At the DFT (r2SCAN) level, an As dangling bond (backed by one Al, one Ga and one In) with added SH near the interface of Al2O3 on As-terminated In0.5Ga0.5As(001) (0.8 Å into the In0.5Ga0.5As from interface 2, the lower As-terminated (001) face of In0.5Ga0.5As against Al2O3) (remark: one site in one model; the passivant also bonds to other atoms; this method missed its lab check) shows a S–H bond length in charge state 0 of 1.354 Å, a harmonic wavenumber of the S-H stretching vibration for charge state 0 of 2539 cm-1, a fundamental S-H stretch frequency (anharmonic), charge state 0 of 2412 cm-1, a harmonic S–²H stretching frequency, charge state 0 of 1823 cm-1 and a S-D local vibrational mode (LVM) frequency with anharmonic correction, charge state 0 of 1758 cm-1.